Calculated properties

compound & symmetry & method & 4d orbital population per Zr atom (occupied states) & Zr 4d-band center vs. E$_{F}$ (occupied states) [eV] & 5d orbital population per Ta atom (occupied states) & Ta 5d-band center vs. E$_{F}$ (occupied states) [eV] & 4s orbital population per Ga atom (occupied states) & Ga 4s-band center vs. E$_{F}$ (occupied states) [eV] \\
\hline
orthorhombic ZrTaGa$_{2}$ & Pnma & r2SCAN & 3.1 & -1.85 & 4.0 & -1.66 & 1.0 & -6.92 \\